DFT results

| Formula | System | Method | Remark | IR intensity per cell from the dynamic dipole normal to the surface [km/mol] |
|---|---|---|---|---|
| Q³ α-cristobalite SiO2(101) surface (4.9 SiOH nm⁻²) | band of the O-H stretch of weakly hydrogen-bonded OH bonded to Si (the higher in wavenumber of 2 such; 2 modes per cell) at the reacting site before the step O-H* + BCl3 → O-BCl2* + HCl, 1.6 nm² cell | rev-vdW-DF2 | not checked against measurements | 6.0 |